First-principles data

Compound & Space group & Theory & Remark & Energy of mixing from Ag6InSn and Au6InSn in the P4/mmm structure [meV/atom] \\
\hline
AgAu₁₁In₂Sn₂ & #139 & PBEsol & doubtful: the cell and its end members may not have kept one structure & -9.139 \\